[DFT-PBE] Ta3Mn3Sb2 [Pmm2], neutral Mn_{Sb} (site 1 of 2), supercell size: 32 atoms, reference: pure elements: defect formation enthalpy ΔHf = 0.12 eV
[MACE-MPA-0 (machine-learned potential)] L12 Pd3Pt, neutral v_{Pt}, Pt-rich environment, 32 atoms per supercell: defect formation enthalpy ΔHf = 1.35 eV